[harmonic transition-state theory on RPBE//rev-vdW-DF2] the reaction CHC(O)O* + O* → CC(O)O* + OH* on Ru(10-15): log10 of the forward rate coefficient in s⁻¹ per surface site at 200 °C, for unit coverages of the reactants = -3.1, log10 of the forward rate coefficient in s⁻¹ per surface site at 300 °C, for unit coverages of the reactants = -0.2, log10 of the forward rate coefficient in s⁻¹ per surface site at 400 °C, for unit coverages of the reactants = 1.9, base-10 logarithm of the per-site reverse rate constant in s⁻¹ at 300 °C and unit coverages = -4.7
[PBE0-D3(BJ)//ωB97X-D3(BJ)] gas-phase dissociative electron attachment e⁻ + RuCp(dmpd) → RuCp⁻ + dmpd, dmpd: 2,4-dimethylpentadienyl (remark: not checked against measurements; the double hybrid and the other functionals disagree; a ground state's spin is unsure): thermochemical onset at 0 K = 4.50 eV
[DFT-PBEsol] 4H-SiC, B–vacancy pair moving on the Si sublattice, path: the lowest for long-range travel within one plane, charge -2 (remark: a rival form or path lies close; the pair may not be bound; not checked against measurements): migration volume (positive if pressure raises the barrier) = -0.6 Å^3
[HSE06 on r2SCAN+rVV10 geometries] Ge-doped m-ZrO2 (P21/c), 6.25 cat% Ge, polar-phase (001) in-plane lattice, ε∥ = 0%, this phase in its lowest-energy epitaxial orientation, single quasirandom Zr30Ge2O64 supercell (remark: not checked against measurements): computed E_gap (counting any defect levels) = 4.96 eV
[DFT-r2SCAN] Ag in Fm-3m, no. 225, freestanding [100]-oriented nanowire, 1.55 nm in diameter,, periodic cell containing 45 atoms (remark: not checked against measurements): energy per atom relative to the bulk crystal at 0 K = 0.307 eV per atom, effective surface energy γ_eff at 0 K (excess energy per nominal area) = 1.10 J/m^2
[transition-state theory on rev-vdW-DF2//r2SCAN+rVV10] bare TiC(100), butanethiol adsorbed, 1.21 nm² cell (remark: not checked against measurements): Ea(molecular desorption, 250 °C) in the Arrhenius rate law = 0.85 eV, log10(k_des/s⁻¹) for molecular desorption at 150 °C = 7.3, log10(k_des/s⁻¹) for molecular desorption at 250 °C = 9.3, log10(k_des/s⁻¹) for molecular desorption at 350 °C = 10.6, log10(k_des/s⁻¹) for molecular desorption at 450 °C = 11.5
[optB88-vdW//rev-vdW-DF2] CHCHCC adsorbed on the (111) facet of CoSi2 with Si as the terminating layer (remark: the same calculation in rev-vdW-DF2 missed its lab check): reaction energy of formation from gaseous CH4 and gaseous H2 = 5.97 eV
[r2SCAN-D4//ωB97X-D3(BJ)] dissociative ionization of gas-phase WHCl4 by electron impact to give WHCl3⁺ + Cl + 2e⁻ (remark: not checked against measurements): thermochemical onset at 0 K = 11.17 eV
[ωB97M-V//r2SCAN+rVV10] amorphous SiO2 surface with an OH density of 4.1 nm⁻², etch step (*O)3Si(OH) + HF(g) + NH3(g) → (*O)2SiF(OH) + *OH + NH3(g) (HF breaking the Si-O back bond, with NH3 as the proton's relay), one Si at the site coordinated before the step to O at 1.60, 1.63, 1.64 and 1.64 Å, 1.45 nm² simulation cell (remark: not checked against measurements; a better way to the gas may need less; one patch of a glass that a learned potential made; one site of one small amorphous model; the surface is metastable, as it has a lower form): E_des of the gaseous product = 0.65 eV
[PBEsol + Landauer transport] Cu at the Σ3(111)[1-10] symmetric tilt CTB of fcc Rh, substitutional solute on the Rh site, 1.33 atoms nm⁻² (remark: the same calculation in r2SCAN missed its lab check on pure metals' clean boundaries; may not be converged): excess specific resistance relative to the clean boundary = 0.0596 fΩ m², area-specific resistance = 0.138 fΩ m², average electron reflection coefficient = 23.2 %, Landauer conductance divided by cross-sectional area = 1.688 ×10¹⁵ S/m²
[scalar-relativistic ωB97M-V] pair of neutral Mg and Te atoms in vacuum, lowest electronic state found, classical scattering, repulsive part of the potential, vs. center-of-mass energy (remark: not checked against measurements; the basis may hold a barely bound electron too tightly): momentum-transfer cross section at 3000 eV = 0.545 Å²
[PBE0-D3(BJ)//ωB97X-D3(BJ)] the reactant complex of the gas-phase protolysis Ir(EtCp)(chd) + HCOOH → Ir(HCOO)(chd) + EtCpH, singlet; EtCpH: 1-ethylcyclopentadiene, chd: 1,3-cyclohexadiene (remark: not checked against measurements): ΔH(298 K) relative to separated reactants = -29.9 kJ mol⁻¹